Calculated properties

Q: What does PBEsol give for SrCa2F6 (P-3m1, trigonal) (-1.2% biaxial strain in the (0001) plane) (remark: without LO-TO splitting)?
A: The top optical phonon is 392 cm-1.

Task: estimate the PET-MAD-S 1.6+D3(BJ) (machine-learned potential) result for O3-NaScO2 (R-3m) (+2.4% uniaxial strain along [0001], other dimensions held) (remark: without LO-TO splitting).
Answer: top optical phonon 529 cm-1

Task: estimate the PET-OMat-S (machine-learned potential) result for ordered AlP0.2Sb0.8 (R3m, rhombohedral) (remark: without LO-TO splitting).
Answer: top optical phonon 410 cm-1

Q: What does PBE give for Hf3Sn3N8 (P-6, hexagonal) (remark: without LO-TO splitting)?
A: The top optical phonon is 773 cm-1.

Task: estimate the PET-MAD-S 1.6 (machine-learned potential) result for Y4Sc3InN8 (P2/m, monoclinic) (remark: without LO-TO splitting).
Answer: top optical phonon 604 cm-1

Q: What does PBEsol give for ordered CdS0.5Se0.5 (P-6m2, hexagonal) (remark: without LO-TO splitting)?
A: The top optical phonon is 212 cm-1.

Q: What does PBEsol+D3(BJ) give for InTe (indium monotelluride) (P63/mmc, hexagonal) (-3.6% biaxial strain in the (0001) plane, other dimensions held) (remark: without LO-TO splitting)?
A: The top optical phonon is 233 cm-1.

Task: estimate the PBE result for a free-standing 2D crystal of ordered CoCl1.5Br1.5 (remark: without LO-TO splitting).
Answer: top optical phonon 333 cm-1